Crystal & Symmetry & System & Method & Remark & Density of states N(E) averaged over approximately E_F ± 0.2 eV [states/eV per atom] \\
\hline
Zn₅Rh₂La (010) & No. 71 & film 3.7 angstroms in thickness & DFT-HSE06 & doubtful & 0.337 \\